* MgNi<sub>2</sub>Al<sub>2</sub> (space group P4/mbm): r²SCAN NN Ni–Al separation 2.47 Å, NN Mg–Ni separation 2.66 Å
* Cs<sub>5</sub>TaO<sub>4</sub>Cl<sub>2</sub> (space group Amm2): r2SCAN+rVV10 volume 29.2 Å^3/atom
* HfTi2Ni2Pd2As4 (space group Pm): r²SCAN ΔE<sub>f</sub> -0.79 eV per atom
* Ag2CdO4 (space group I41/a): r2SCAN with spin–orbit coupling VB spin splitting 0.00 meV, VB spin-splitting coefficient α 0.00 eV Å, conduction band spin-splitting energy 0.00 meV, spin-splitting strength α in the conduction band 0.00 eV Å
* Zr<sub>3</sub>Rh<sub>5</sub> (space group Cmcm): r²SCAN shear modulus 42.8 GPa, Young modulus 120 GPa, Poisson's ratio ν 0.40, theoretical density 9.95 g/cm³, B 196 GPa, universal anisotropy factor A<sub>U</sub> 1.5
* AuAsO<sub>2</sub> (space group C2): r2SCAN+rVV10 average net Bader charge per Au atom 0.24 e, average net Bader charge per As atom 2.08 e, average net Bader charge per O atom -1.16 e
* NpAm<sub>4</sub>O<sub>10</sub> (space group I4/mmm): r²SCAN magnetic moment at the Np site 2.32 μ_B
* Ta2MoSe6 (space group C2/m): r2SCAN+rVV10 magnitude of e²qQ/h at the Mo site 5.58 MHz, highest-frequency Mo NQR line 1.60 MHz
* SrCo<sub>2</sub>F<sub>6</sub> (space group P-31m): HSE calculated smallest direct gap 5.08 eV
* GdBiO<sub>2</sub>I<sub>2</sub> (space group P4mm): r2SCAN+rVV10 m<sub>h</sub> (∥ ab) 0.48 m0
* Y<sub>2</sub>RuAuGa<sub>4</sub> (space group Amm2): r²SCAN n(Y 4d) per atom summed over filled states 2.1, barycentre of the filled part of the Y 4d band referenced to the Fermi energy -2.51 eV, n(Ru 4d) per atom summed over filled states 7.5, barycentre of the filled part of the Ru 4d band referenced to the Fermi energy -1.78 eV, n(Au 5d) per atom summed over filled states 9.4, barycentre of the filled part of the Au 5d band referenced to the Fermi energy -5.54 eV
* Ag<sub>3</sub>Bi<sub>3</sub>SnS<sub>8</sub> (space group R-3m), 119Sn Mössbauer spectroscopy: r²SCAN Sn Mössbauer shift δ (w.r.t. CaSnO<sub>3</sub> or SnO<sub>2</sub>) 1.17 mm/s, quadrupole splitting ΔE<sub>Q</sub> of Sn 0.03 mm/s, EFG V<sub>zz</sub> (Sn) -0.37 ×10²¹ V/m², η<sub>Q</sub>(Sn) 0.00
* C<sub>12</sub>H<sub>14</sub>N<sub>2</sub>S<sub>6</sub> (space group P-1): r2SCAN+rVV10 shifted to the HSE06 gap refractive index at 589 nm for light polarized at 32° to a 2.57, refractive index at 589 nm for light polarized at 35° to b 1.75, 589 nm refractive index for polarization 25° off the c-axis 3.61
* Tl<sub>2</sub>CuI<sub>2</sub>F<sub>2</sub> (space group P-1): r2SCAN+U+rVV10 n(I 5p) per atom summed over filled states 5.3, centroid of the occupied I 5p PDOS (E<sub>VBM</sub> = 0) -1.55 eV, n(F 2p) per atom summed over filled states 5.6, centroid of the occupied F 2p PDOS (E<sub>VBM</sub> = 0) -4.27 eV
* Nb2Ni9Pd (space group P4/mmm): r²SCAN maximum spin moment within an atomic sphere 0.60 μ_B
* α-TiNBr: r2SCAN+rVV10 magnitude of e²qQ/h at the N site 0.230 MHz, highest-frequency N NQR line 0.198 MHz, EFG V<sub>zz</sub> (Br) -13.4 ×10²¹ V/m², η<sub>Q</sub>(Br) 0.04, magnitude of e²qQ/h at the Br site 100 MHz, highest-frequency Br NQR line 50.1 MHz